## Y4Se3 [R-3m]
PET-OMat-S (machine-learned potential) results
bulk modulus: 65 GPa

## Ca2Mg4SbBi3 [P3m1], in the Ca2Mg4AsBi3 lattice
DFT (r2SCAN) results
average nearest-neighbor distance: 2.934 Å
mean distance d_avg of the 7 nearest atoms from the Sb site: 3.014 Å

## Mn2SeTe [P2/m], ε = +3% along [001], all other strain components zero
rSCAN results
maximum site-projected spin moment: 4.297 μB

## Zr2Se3S3, two-dimensional crystal, ε_biax = -1% in plane
PET-MAD-S 1.6 (machine-learned potential) results
strain energy: 1.672 meV per atom
avg. in-plane σ2D (tension > 0): -1.077 N/m